DFT results

C2Si [#156], -1.2% (0001) biaxial strain by GW (G0W0 from PBE) => calculated bandgap 2.06 eV
fluorite thoria, +1% (001) biaxial strain by PBEsol+D3(BJ)-ATM => lowest optical-branch frequency at the BZ center (negative for an imaginary mode) 279.7 cm^-1, ε∞ (isotropic average) 4.906, zero-frequency electronic refractive index (directional average) 2.215, Δn (ne − no) -0.018; vs measured: unstrained ThO2 (Fm-3m): electronic permittivity = 4.3 (square of refractive index above lattice frequencies), refractive index = 2.17 (at 589 nm)
alpha-Si3N4 [P31c], -1.5% uniaxial strain along [11-20] by PET-OMAD-S (machine-learned potential) => energy relative to the unstrained structure 2.348 meV atom⁻¹, tension-positive uniaxial stress -4.791 GPa
chromium disulfide [#166] by rev-vdW-DF2 (remark: doubtful) => unit cell dimension a 3.038 Å, c-axis lattice parameter 19.43 Å, ρ_calc 3.724 g cm⁻³, mean distance to the closest neighbouring atom 2.294 Å, shortest distance between chromium and a neighbouring atom 2.294 Å
Ba2HgIn2O6 [R-3m] by GGA-PBEsol => ρ_calc 6.380 g cm⁻³, mean distance to the closest neighbouring atom 2.122 Å, unit cell dimension a 6.280 Å, c-axis lattice parameter 18.31 Å, ⟨d⟩ from the In site to its 3 NNs 1.976 Å
wurtzite cadmium telluride [#186] by GGA-PBEsol => elastic tensor component C33 72.25 GPa, elastic tensor component C44 11.84 GPa, isotropic Poisson ratio (VRH) 0.349, longitudinal wave velocity of the polycrystalline aggregate 3.215 km/s, aggregate shear-wave velocity VS 1.549 km/s, elastic-constant Debye temperature TD 160.2 K; vs measured: CdTe (F-43m): Debye temperature = 162.7 K (single crystal, from elastic constants); CdTe (zincblende, F-43m): Poisson's ratio = 0.41, longitudinal speed of sound = 3.35 km/s, transverse speed of sound = 1.7 km/s (300 K)
Pb2ZrRuO6 [#123] by HSE => net magnetization 0.21 μB/atom
NaYAsBr [#123], -1% (001) biaxial strain by optB88-vdW => cell volume per atom 24.9 Å³ per atom
HfPtS4 [#10], (100) biaxial strain, ε∥ = +2.4%, ε⊥ = 0 by HSE06@PBE => calculated lowest direct bandgap 1.841 eV
AlGa2P2As [#44] by PET-MAD-S 1.6 (machine-learned potential) => cell volume per atom 21.1 Å³ per atom
NiCu7In4 [#164], P = 12 GPa by r²SCAN => cell volume per atom 13.5 Å³ per atom
ordered Sc0.5Al0.5N [#123] by GW (G0W0 from PBE) => calculated bandgap 1.81 eV
Pb6Se3TeS2 [P2] by r²SCAN => ρ_calc 7.791 g cm⁻³, mean distance to the closest neighbouring atom 2.975 Å, unit cell dimension a 7.557 Å, lattice parameter b 4.415 Å, c-axis lattice parameter 10.68 Å, conventional unit cell angle β 90.16 degrees
ordered Ga2P0.5Sb0.5Bi [#121] by GGA-PBEsol => unit cell dimension a 6.031 Å, c-axis lattice parameter 12.12 Å, ρ_calc 6.403 g cm⁻³, mean distance to the closest neighbouring atom 2.510 Å, shortest P–X distance (X in the first shell) 2.398 Å, longest P–X distance (X = first-shell neighbor) 2.398 Å
Sc2TiO5 [Cmc21] by GGA-PBEsol => cell volume per atom 12.3 Å³ per atom
Li2CdSnGe2 [#160] by GGA-PBE => heat of formation -0.16 eV atom⁻¹
silicon [#217], P = 2 GPa by GGA-PBE => directional harmonic mean hole mass ⟨1/mh*⟩⁻¹ 0.410 m_e; vs measured: Si (Fd-3m) at ambient pressure: hole mass = 0.5 m_e (density-of-states)
ordered In0.25Ga0.25Al0.5P [#156], +1.5% (0001) biaxial strain by GW (G0W0 from PBE) => calculated lowest direct bandgap 1.738 eV
CrFePtNi [#25] by MACE-MPA-0 (machine-learned potential) => bulk modulus B 169 GPa
VTi3Si2Ge2 [#6], -1.2% (010) biaxial strain by GGA-PBE => electronic DOS in a window of about ±0.2 eV centered on the Fermi energy 0.531 states/eV per atom
Ga3PBiSb [#8] by MACE-MPA-0 (machine-learned potential) => cell volume per atom 27.2 Å³ per atom
monoclinic InSe [C2/m] by PBE+D3(BJ) => CBM effective mass 0.20 m_e; vs measured: InSe (phase not stated): electron mass = 0.143 m_e
orthorhombic perovskite scandium aluminate, -1.2% (001) biaxial strain by SCAN => calculated bandgap 5.14 eV
MgHf2O5 [#63], -1.6% uniaxial strain parallel to [010] by r²SCAN => cell volume per atom 13.0 Å³ per atom